Simulation summary

Calculations on a Hf atom (in Cl2HHfO; bonded to O and 2 Cl, and to 3 O of the surface) of the adsorbed product of the step O-HfCl3* + H2O → O-HfCl2(OH)* + HCl (earlier: HfCl4 binds at O-H and loses Cl as HCl) on monoclinic HfO₂(-111) hydroxylated to 2.3 bridged and 2.3 terminal OH groups/nm² (adsorption density 0.76 nm⁻²) with r2SCAN ΔSCF on r2SCAN+rVV10 geometries (remark: its lab check passed, but had no case like this; the product may have lower forms; less sure for a transition metal in a compound) yield a ΔBE(Hf 4f7/2) vs. the substrate peak of 0.53 eV, an initial-state term of ΔE_B(Hf 4f7/2) relative to the substrate line of 0.31 eV and a final-state relaxation term in BE(Hf 4f7/2) − BE(substrate Hf 4f7/2) of 0.22 eV.